DFT results

* Si(100)-(2×1), with one H on each dimer atom, etch step (*Si)2(*SiH)CF + HF(g) → (*Si)2CHF + *SiHF (HF breaking the C-Si dimer bond; C in place of the reacting Si atom), 1.18 nm² cell: HSE06-D3(BJ)//r2SCAN+rVV10 with a ωB97M-V cluster correction (remark: r2SCAN+rVV10 missed its lab check on barriers) barrier height ΔE‡ above the adsorbed pre-reaction complex 1.97 eV
* hydroxyl-covered (111) facet of bixbyite-structured Y₂O₃ carrying 3.1 bridged OH groups per square nanometer, after taking up 1.0 HCl per square nanometer, removal of one surface atom as H2O(g), 1.94 nm² surface cell: rev-vdW-DF2//r2SCAN+rVV10 (remark: not checked against measurements; a rebuilt layer, which a real surface needn't reach; an upper bound) lowest-energy removal cost among the sites examined, any ligands taken off the surface 1.83 eV
* interstitial H near the interface of amorphous Al2O3 on SnO(001), 4.9 Å from interface 2 in a-Al₂O₃, bonded to 1 O for q = +1 and to 2 Al for q = -1: TASK (remark: one site in one model; shallow levels aren't counted; its depth differs with its charge) charge state with the lowest formation energy at every Fermi level in the SnO gap -1 e
* hydroxylated (1̄11) surface of monoclinic HfO₂ with 2.3 terminal OH/nm² and 2.3 bridging OH/nm², gain peak (mostly the wag of CH2 bonded to Al and C) in the infrared difference spectrum (after less before, reacting groups only, field normal to the surface, 20 cm-1 line width) of the step O-H* + AlEt3 → O-AlEt2* + C2H6, cell area 1.3 nm²: r2SCAN+rVV10 (remark: not checked against measurements; the product may have lower forms) IR intensity gain per cell, expressed as a single line of equal peak height 4.0 km/mol
* aqueous cleavage of the Si-O bond of Si(OSiH3)2(O⁻)-OSiH3 (a cluster model of SiO2 in an alkali) by OH⁻, 3 extra explicit H2O, [etchant] = 1 M, associative pathway: PBE0-D3(BJ)/SMD//B3LYP-D4 (remark: this method missed its lab check; the change with temperature is unreliable; continuum solvation is poor at so high a charge) log10 of the reaction rate per bond in 1/s from the Eyring equation at 80 °C with 1 M etchant -0.9
* Y-doped polar orthorhombic HfO₂ (Pca2₁) with Y on 6.25% of cation sites and charge-compensating vacancies on 1.56% of O sites, (001) film, equibiaxial strain +3%, one SQS realization (Hf₃₀Y₂O₆₃), lowest unconstrained path found for polarization switching in 32 f.u.: r2SCAN+rVV10 (remark: not checked against measurements; the path passes a structure below both polar states; its saddle is one of uniform reversal) barrier height for polarization switching 18.5 meV per formula unit
* InGaZnO₄, recoiling O atom, layered, Ga/Zn ordered, cell edges b < a < c, bound to 1 Ga and 3 In, 182 atoms in the cell, 0 K, PKA direction some 3° off [010] (43° from the nearest bond direction), aimed 0.2 Å wide of the O atom 3.3 Å ahead, one 15.7 eV recoil trajectory: PBEsol on r2SCAN geometries (remark: not checked against measurements; may be off, as a trajectory didn't conserve energy well; may depend on the k-points and the cell's size) max. PE over trajectory frames (perfect lattice taken as zero) 10.57 eV
* cluster of 2 cobalt atoms on the bare La₂O₃(0001) surface, hexagonal polymorph, best structure from the search, no reaction with the substrate: HSE06+D3(BJ)//r2SCAN+rVV10 (remark: the same calculation in r2SCAN+rVV10 missed its lab check) cluster binding energy per atom vs. separated adatoms on the surface (positive = bound) 0.46 eV, dissociation energy for loss of one atom as an isolated adatom 0.93 eV, per-atom atomisation energy of the adsorbed cluster into gas-phase atoms, leaving the clean slab 1.84 eV